Simulation summary

Compound  experiment  Theory  Remark  Result
R-3m RbErO2(10-14) on R3m GeTe(11-20), fit 2  -  r2SCAN+rVV10 with HSE06 band edges  4f levels left out  VBO (film relative to the substrate) -2.25 eV
F-43m InP(110) on P63/mmc BaAgP(10-10)  -  r2SCAN+rVV10 with HSE06 band edges  -  VBO (film relative to the substrate) -1.15 eV; CBO (film relative to the substrate) -0.500 eV
α-B6O(0001)/trigonal SrMg2Sb2(0001) junction  -  r2SCAN+rVV10 with HSE06 band edges  -  VBO (film relative to the substrate) -1.99 eV; CBO (film relative to the substrate) -0.480 eV
P4/nmm BaHCl(001) on P63/mmc BaNiO3(11-20)  -  r2SCAN+rVV10 with HSE06 band edges  -  VBO (film relative to the substrate) 1.20 eV; CBO (film relative to the substrate) 2.43 eV
P21/c Sr2B2O5(001) on P-31m BaSb2O6(10-11), fit 2  -  r2SCAN+rVV10 with HSE06 band edges  -  VBO (film relative to the substrate) 0.773 eV; CBO (film relative to the substrate) 2.08 eV
orthorhombic ZnSiN2(120)/layered LiNbO2(0001) junction  -  r2SCAN+rVV10 with HSE06 band edges  -  VBO (film relative to the substrate) -3.44 eV; CBO (film relative to the substrate) -0.923 eV
P63mc BeO(10-10) on I4/mmm Ba3In2O6(001)  -  r2SCAN+rVV10 with HSE06 band edges  -  VBO (film relative to the substrate) -0.795 eV; CBO (film relative to the substrate) 6.68 eV
F-43m InP(110) on P4mm BaTiO3(100)  -  r2SCAN+rVV10 with HSE06 band edges  -  VBO (film relative to the substrate) 1.97 eV; CBO (film relative to the substrate) 0.0721 eV
cubic C(110)/monoclinic Cu2GeS3(010) junction  -  r2SCAN+rVV10 with HSE06 band edges  -  VBO (film relative to the substrate) -0.987 eV; CBO (film relative to the substrate) 3.09 eV
cubic MgRh2O4(100)/cubic Si(100) junction  -  r2SCAN+rVV10 with HSE06 band edges  -  VBO (film relative to the substrate) -0.869 eV; CBO (film relative to the substrate) 1.13 eV
cubic ZnGa2O4(100)/rhombohedral NaInSe2(10-14) junction  -  r2SCAN+rVV10 with HSE06 band edges  -  VBO (film relative to the substrate) -1.99 eV; CBO (film relative to the substrate) 0.651 eV
tetragonal CuInSe2(101)/tetragonal CuAlSe2(101) junction  -  r2SCAN+rVV10 with HSE06 band edges  -  VBO (film relative to the substrate) 0.314 eV; CBO (film relative to the substrate) -1.25 eV
orthorhombic K2Se3(110)/monoclinic BiVO4(110) junction  -  r2SCAN+rVV10 with HSE06 band edges  -  VBO (film relative to the substrate) 1.48 eV; CBO (film relative to the substrate) -0.179 eV
kesterite Cu2ZnGeTe4(001)/cubic PbS(100) junction  -  r2SCAN+rVV10 with HSE06 band edges  -  VBO (film relative to the substrate) 0.215 eV; CBO (film relative to the substrate) 0.161 eV
cubic ScAuSn(110)/tetragonal ZrO2(100) junction  -  r2SCAN+rVV10 with HSE06 band edges  -  VBO (film relative to the substrate) 4.26 eV; CBO (film relative to the substrate) -1.28 eV
orthorhombic SrSnO3(001)/orthorhombic BiInO3(100) junction  -  r2SCAN+rVV10 with HSE06 band edges  -  VBO (film relative to the substrate) -0.921 eV; CBO (film relative to the substrate) -1.19 eV
tetragonal Ag2BaGeS4(001)/cubic PbS(100) junction  -  r2SCAN+rVV10 with HSE06 band edges  -  VBO (film relative to the substrate) -0.688 eV; CBO (film relative to the substrate) 0.495 eV
Pmn21 Cu3AsS4(110) on Pmc21 AlGaN2(010) [wurtzite (10-10)]  -  r2SCAN+rVV10 with HSE06 band edges  -  VBO (film relative to the substrate) 1.36 eV; CBO (film relative to the substrate) -2.06 eV
orthorhombic Ta3N5(001)/tetragonal BaMoO4(101) junction  -  r2SCAN+rVV10 with HSE06 band edges  -  VBO (film relative to the substrate) 3.71 eV; CBO (film relative to the substrate) 0.424 eV
cubic CaO(100)/tetragonal AgAlS2(101) junction  -  r2SCAN+rVV10 with HSE06 band edges  -  VBO (film relative to the substrate) -0.548 eV; CBO (film relative to the substrate) 1.57 eV
monoclinic LaNbO4(110)/tetragonal SrMoO4(101) junction, fit 2  -  r2SCAN+rVV10 with HSE06 band edges  -  VBO (film relative to the substrate) 0.738 eV; CBO (film relative to the substrate) 0.817 eV
cubic PbS(111)/trigonal CaCd2P2(0001) junction  -  r2SCAN+rVV10 with HSE06 band edges  -  VBO (film relative to the substrate) -0.112 eV; CBO (film relative to the substrate) -1.29 eV
rhombohedral LaAlO3(10-14)/cubic Si(110) junction  the interface of Si with LaAlO3 (amorphous): valence band offset 3.2 eV (Si's edge is the higher), conduction band offset 1.8 eV (LaAlO3's edge is the higher, derived from valence band offset with 6.2 eV gap)  r2SCAN+rVV10 with HSE06 band edges  -  VBO (film relative to the substrate) -4.40 eV; CBO (film relative to the substrate) -0.275 eV
hexagonal TlInS2(0001)/hexagonal WSe2(0001) junction  -  r2SCAN+rVV10 with HSE06 band edges  -  VBO (film relative to the substrate) 0.823 eV; CBO (film relative to the substrate) 0.191 eV